First-principles data

Ba₄SbTe₂I (I4/mmm, no. 139) was studied in PET-MAD-S 1.6 (machine-learned potential), where its volume equals 44.4 A^3/atom. Within MACE-MPA-0 (machine-learned potential), ZrAlFe2Ir2Ga2 (P-4m2) is found to have a volume of 14.4 A^3/atom. Within HSE, Ti₂SiMoC₄ (P3m1, no. 156) is found to have a min. optical phonon freq. at Γ (imag. as negative) of 79.04 cm^-1. C4H7BrINS2 (Cc) (at 3 GPa) was studied in r²SCAN+D3(BJ) (remark: without LO-TO splitting), where its highest optical phonon frequency at Γ equals 3205 cm^-1. Within r²SCAN+D3(BJ), C₆H₂Cl₂O₄ (P2₁/c, no. 14) (remark: doubtful: it includes the strain energy of another functional's geometry) is found to have a ΔE_f of -0.55 eV per atom. Within r²SCAN, Pt₇Pd (Fm-3m, no. 225) is found to have a volume of 15.3 A^3/atom. V₅Ir₄Pd (P4/mmm, no. 123) was studied in PET-MAD-S 1.6 (machine-learned potential), where its min. optical phonon freq. at Γ (imag. as negative) equals 47.01 cm^-1. LiNbIrAl (P-42m, no. 111) (-0.8% (100) biaxial strain) was studied in HSE, where its electronic density of states near the Fermi level (within about 0.4 eV) equals 0.114 states/eV per atom, its energy difference ΔE with respect to the unstrained lattice equals 1.621 meV/atom and its mean in-plane stress σ_∥ (positive = tensile) equals -2.240 GPa. Within PET-OMAD-S (machine-learned potential), LuPd₃Au (P-1, no. 2) is found to have a G_VRH of 47.53 GPa, a Young's modulus (Voigt–Reuss–Hill average) of 128.4 GPa, a highest phonon frequency at q = 0 for the cell used in the calculation of 164.4 cm^-1, a ΔE vs. Cm order of 11.60 meV/atom, a ν_VRH of 0.351 and a v_L (polycrystal) of 3.876 km s⁻¹. Within MACE-MPA-0 (machine-learned potential), BaYTi2O6 (P4/mmm) is found to have a bulk modulus B of 177 GPa. Ti2NbRu3 (Amm2) (on the lattice of Ti2NbCo3) was studied in r²SCAN, where its electronic density of states near the Fermi level (within about 0.2 eV) equals 1.090 states/eV per atom. Co2Pt (C2/m) (spins ferromagnetic) was studied in r²SCAN, where its electronic density of states near the Fermi level (within about 0.4 eV) equals 0.896 states/eV per atom, its spin polarization around the Fermi energy equals -69.91 % and its maximum site-projected spin moment equals 2.091 μB. Within HSE, MgBe₃Se₄ (P-43m, no. 215) is found to have an electron effective mass m* of 0.39 m₀. Within r²SCAN, ordered Mg₀.₂₅Hg₀.₇₅S₀.₅Se₀.₅ (R3m, no. 160) (-2% (0001) biaxial strain) is found to have an energy difference ΔE with respect to the unstrained lattice of 6.132 meV/atom and a mean in-plane stress σ_∥ (positive = tensile) of -1.794 GPa. Within HSE, ordered Ba₀.₅Sr₁.₅Cd₂Bi₂S (Amm2, no. 38) is found to have a computed bandgap of 0.00 eV. Within HSE, ScPd2Ga4 (R-3m) is found to have an elastic modulus C33 of 156.5 GPa, an elastic modulus C44 of 25.51 GPa, a ν_VRH of 0.355, a v_L (polycrystal) of 4.517 km s⁻¹, a transverse acoustic velocity v_T in polycrystalline form of 2.143 km s⁻¹ and a Debye temperature derived from elastic moduli of 280.5 K.